Computed values

tetragonal ZnSnP2(110) deposited on tetragonal CuGaSe2(110) was studied in r2SCAN+rVV10 with dielectric-dependent hybrid r2SCAN band edges (remark: not checked against measurements), where its valence band offset Ev(ZnSnP2) − Ev(CuGaSe2) equals -0.09 eV and its conduction band offset Ec(ZnSnP2) − Ec(CuGaSe2) equals 0.37 eV.
rhombohedral SrCN2(01-12) deposited on orthorhombic ScAlN2(110) [wurtzite (10-10)] was studied in r2SCAN+rVV10 with HSE06 band edges, where its valence band offset Ev(SrCN2) − Ev(ScAlN2) equals -0.73 eV and its conduction band offset Ec(SrCN2) − Ec(ScAlN2) equals -0.53 eV.
Fd-3m ZnGa2O4(100) on Fm-3m MgS(100) was studied in r2SCAN+rVV10 with HSE06 band edges, where its valence band offset Ev(ZnGa2O4) − Ev(MgS) equals -2.00 eV and its conduction band offset Ec(ZnGa2O4) − Ec(MgS) equals -1.41 eV.
P41212 SiO2(101) on P63/mmc MoS2(0001) was studied in r2SCAN+rVV10 with HSE06 band edges, where its valence band offset Ev(SiO2) − Ev(MoS2) equals -3.77 eV and its conduction band offset Ec(SiO2) − Ec(MoS2) equals 2.34 eV.
vacancy-ordered double perovskite Cs2ZrCl6(110) deposited on cubic La2Hf2O7(110) was studied in r2SCAN+rVV10 with HSE06 band edges, where its valence band offset Ev(Cs2ZrCl6) − Ev(La2Hf2O7) equals -1.41 eV and its conduction band offset Ec(Cs2ZrCl6) − Ec(La2Hf2O7) equals -2.39 eV.
Pbcm PbO(100) on I-42d AgInS2(101) was studied in r2SCAN+rVV10 with HSE06 band edges, where its valence band offset Ev(PbO) − Ev(AgInS2) equals 0.19 eV and its conduction band offset Ec(PbO) − Ec(AgInS2) equals 1.64 eV.
Within r2SCAN+rVV10 with HSE06 band edges, P-4m2 AlInAs2(112) [zincblende (110)] on I-42d CdSnP2(110), fit 2 (remark: not checked against measurements) is found to have a valence band offset Ev(AlInAs2) − Ev(CdSnP2) of 0.19 eV and a conduction band offset Ec(AlInAs2) − Ec(CdSnP2) of 0.39 eV.
chalcopyrite ZnSnSb2(110) deposited on tetragonal InGaSb2(112) [zincblende (110)], coincidence cell 2 was studied in HSE (remark: not checked against measurements), where its valence band offset Ev(ZnSnSb2) − Ev(InGaSb2) equals -0.02 eV and its conduction band offset Ec(ZnSnSb2) − Ec(InGaSb2) equals 0.23 eV.